Simulation summary

Formula	Space group	Theory	Shear modulus [GPa]	Young's modulus [GPa]
Ba9Nb5Mo7O36	C2	GGA-PBEsol	113	284
monoclinic Mn₃SiO₈	C2/c	r2SCAN+U	163	402
triclinic Ti₃Pd₅Mg₃O₁₉	P1̄	r2SCAN+U	59	149
orthorhombic LiB₂C₅N	Pnma	r²SCAN	97	234
trigonal Sn₂Sr	P3̄m1	r2SCAN+rVV10	22	56
orthorhombic In₂NiMg₈	Immm	r²SCAN	26	65
tetragonal Co₄Zr₃Si₄	I4/mmm	r²SCAN	118	291
cubic Fe₄NbZr	F4̄3m	r²SCAN	87	218
hexagonal Al₃Mn₄Mo₃Sc₂C₆	P6̄2m	r²SCAN	115	277
rhombohedral VSiO₃	R3̄	r2SCAN+U	141	351
Co3MnN4	P-43m	r²SCAN	75	202
tetragonal WSi	P4/nmm	r²SCAN	182	442